Computed values

monoclinic ZrO<sub>2</sub>, N<sub>O</sub>-N<sub>O</sub> associate, charge -1, spin 1/2, on the O site with 4 Zr at a mean 2.21 Å and the O site with 4 Zr at a mean 2.21 Å, about Ci symmetry, nucleus: Zr with 6 O at 2.07 to 2.27 Å and 1 N at 2.27 Å, 2.27 Å from the atom with the most spin, mean of 2 alike | PBEsol on HSE06 geometries (remark: this charge is never the stable one; the isotropic part is numerically unsure by about 3 MHz; the isotropic part lacks core polarization) | ⁹¹Zr isotropic hyperfine coupling constant: -10.5 MHz
ordered Hf<sub>0.5</sub>Zr<sub>0.5</sub>O<sub>2</sub> in Pc, Ag<sub>Hf</sub> center, polar orthorhombic phase, Hf and Zr in alternate (001) planes, charge 0, spin 1/2, about C1 symmetry, nucleus: Zr with 7 O at 2.09 to 2.26 Å, 2.09 Å from the atom with the most spin | DD-PBE0 on HSE06 geometries (remark: hardly checked against measurements for such a metal; the isotropic part is numerically unsure by about 3 MHz; the isotropic part lacks core polarization) | ⁹¹Zr isotropic hyperfine coupling constant: 8.55 MHz